Formula, Symmetry, System, Functional, Electron effective mass [mₑ]
H2P2ZrO6, P-3, "two-dimensional crystal, 1 layer", r2SCAN+D3(BJ), 1.21
Ga2MgTe4, R-3m, -, HISS, 0.12
Al3GaAs3Sb, Cm, -, DFT-PBEsol, 0.12
In2TeSe, P6_3mc, "two-dimensional crystal, 1 layer", vdW-DF2, 0.16
KHBr2, P6_3/mmc, -, DFT-PBEsol, 0.43
AuCs5AsP, R3m, -, DFT (r2SCAN), 0.44
GaIn5Se3S3, Cm, "two-dimensional crystal, 2 layers", r2SCAN+D3(BJ)-ATM, 0.21
GaCuZnBeSe4, I-4, -, DFT-PBEsol, 0.12